triclinic ordered AuInTe0.75Se1.25 in #1 by PBEsol -> enthalpy of formation -0.26 eV atom⁻¹
NbPtPd4 in Cmmm, (100) surface, 3.9 Å film by HSE06 (remark: doubtful: it includes the strain energy of another functional's geometry) -> γ_surf 1.83 J m-2
cubic Na3 Nb1 Se4 (001) in #217, 7.4 Å film by PBEsol -> γ_surf 0.22 J m-2
monoclinic C8 Si7 Ti1 in #8, neutral Ti_{i}, 64-atom cell by HSE06 -> maximum atomic displacement in the host lattice 0.322 Å